1. SnInAgS4 (Imma, No. 74): HSE06+SOC n_i(900 K) 1.2e+16 per cm³
2. LaAlTe2 (Pm): r2SCAN+SOC (remark: The undoped crystal's own electrons and holes change the coefficient by 10 μV/K or more up to 10¹⁸ per cm³ at 600 K and up to 10¹⁹ at 900 K, and the second set's often at heavier doping and lower temperature too. Those values hang on the gap, and on giving electrons and holes the same relaxation time. r2SCAN usually makes a gap too narrow. HSE06 gives these bands a gap of 0.56 eV) n_i(300 K) 8.3e+14 per cm³, n_i(600 K) 2.8e+17 per cm³, n_i(900 K) 3e+18 per cm³